Computed values

Formula; Symmetry; Case; Functional; E_g (r2SCAN+U+V) [eV]
Br6MnRbW; Pmma, orthorhombic; element: W; r2SCAN+U+V (U and V by linear response); 2.78
FeLi2MnO4; P2/m, monoclinic; -; r2SCAN+U+V (U and V by linear response); 1.81
CoF6LiPd; Cmmm, orthorhombic; element: Co; r2SCAN+U+V (U and V by linear response); 2.16
Co3F8; P-1, triclinic; element: Co; r2SCAN+U+V (U and V by linear response); 3.49